First-principles data

Crystal & Symmetry & Case & Functional & Remark & Result \\
\hline
AsBi$_3$Nb$_3$Ta & Pmm2 & -1.2% uniaxial strain along [010] & DFT-r2SCAN & without LO-TO splitting & highest zone-center phonon frequency 236 cm⁻¹ \\
RhPdAg4 & Pmmm & - & SevenNet-0 (machine-learned potential) & - & lowest optical phonon at the zone centre (negative if imaginary) 35.17 cm⁻¹ \\
MgLaCuP2 & P3m1 & - & r2SCANh+SOC & - & theoretical smallest direct gap 1.942 eV \\
Co$_3$Ge & Pm$\bar{3}$m & - & OFR2 & - & volume 10.9 Å³ per atom \\